Simulation summary

Compound & System & Method & A_iso(¹³C) [MHz] & Dipolar ¹³C hyperfine coupling constant T (A∥ = a_iso + 2T) [MHz] & ∫(ρ↑ − ρ↓) dV over the atom's Voronoi cell [electrons] \\
\hline
4H-CSi & Cl-B pair (Cl_C–B_Si), 4H polytype, charge -1, spin 1/2, on the hexagonal site of C and the quasi-cubic site of Si, about C1 symmetry, nucleus: C with 4 Si at 1.83 to 1.90 Å, 1.83 Å from the atom with the most spin & PBEsol on HSE06 geometries & 19.0 & 2.02 & 0.032 \\